First-principles data

LAK on r²SCAN geometries run on low-density non-crystalline InGaZnO4 (mass density 5.53 g/cm³), In atom (neighbours O at 2.07, 2.08, 2.09, 2.23, 2.27 and 2.49 Å; nearest metal Zn at 3.05 Å; 4.7 Å from the defect) at an O vacancy (charge +1; the missing O was bonded to 1 In, 1 Ga and 2 Zn; nearest metals Ga at 1.8 Å, Zn at 2.0 Å, In at 2.3 Å, Zn at 2.6 Å and Ga at 3.5 Å) (remark: not checked against measurements; a learned potential made the glass; the isotropic part lacks core polarization; this form is never the stable one in HSE06) finished: isotropic ¹¹⁵In hyperfine coupling = 83.0 MHz, principal ¹¹⁵In hyperfine value (smallest in size) = 81.0 MHz, principal ¹¹⁵In hyperfine value (middle in size) = 81.0 MHz, principal ¹¹⁵In hyperfine value (largest in size) = 88.0 MHz
HSE06 on r²SCAN geometries run on amorphous In-Ga-Zn oxide (In:Ga:Zn = 2:1:1), In atom (neighbours O at 2.08, 2.12, 2.15 and 2.28 Å; nearest metal Ga at 3.06 Å; 1.82 Å from the defect) with the most spin in its sphere at an O vacancy (charge +1; the missing O was bonded to 3 In; nearest metals In at 1.8 Å, In at 2.1 Å, In at 2.3 Å, In at 3.1 Å and Ga at 3.3 Å) (remark: not checked against measurements; a learned potential made the glass; it may ionize in a larger cell; this method's Ga and In couplings were 30 to 70% too small in two measured radicals; the isotropic part lacks core polarization; this form is never the stable one in HSE06) finished: isotropic ¹¹⁵In hyperfine coupling = 3475 MHz, principal ¹¹⁵In hyperfine value (smallest in size) = 3405 MHz, principal ¹¹⁵In hyperfine value (middle in size) = 3406 MHz, principal ¹¹⁵In hyperfine value (largest in size) = 3614 MHz
LAK on r²SCAN geometries run on a-In-Ga-O (cation ratio In:Ga = 1:2), In atom (neighbours O at 2.09, 2.14, 2.18, 2.28 and 2.42 Å; nearest metal In at 3.13 Å; 2.01 Å from the defect) at an O vacancy (charge +1; the missing O was bonded to 2 In and 1 Ga; nearest metals Ga at 1.7 Å, In at 2.0 Å, In at 2.3 Å, Ga at 3.4 Å and Ga at 3.4 Å) (remark: not checked against measurements; a learned potential made the glass; the isotropic part lacks core polarization; this form is never the stable one in HSE06) finished: isotropic ¹¹⁵In hyperfine coupling = 1172 MHz, principal ¹¹⁵In hyperfine value (smallest in size) = 1133 MHz, principal ¹¹⁵In hyperfine value (middle in size) = 1135 MHz, principal ¹¹⁵In hyperfine value (largest in size) = 1248 MHz
HSE06 on r²SCAN geometries run on amorphous In-Zn oxide (In:Zn = 1:2), In atom (neighbours O at 2.13, 2.14, 2.16, 2.24, 2.28 and 2.29 Å; nearest metal Zn at 3.02 Å; 4.77 Å from the defect) at interstitial H (charge 0; as H on metal; nearest metals Zn at 1.7 Å, Zn at 1.8 Å, Zn at 2.5 Å, Zn at 3.1 Å and In at 3.3 Å) (remark: a learned potential made the glass; the structure isn't a minimum in HSE06; this method's Ga and In couplings were 30 to 70% too small in two measured radicals; the isotropic part lacks core polarization; this form is never the stable one in HSE06) finished: isotropic ¹¹⁵In hyperfine coupling = -60.7 MHz, principal ¹¹⁵In hyperfine value (smallest in size) = -58.5 MHz, principal ¹¹⁵In hyperfine value (middle in size) = -61.4 MHz, principal ¹¹⁵In hyperfine value (largest in size) = -62.2 MHz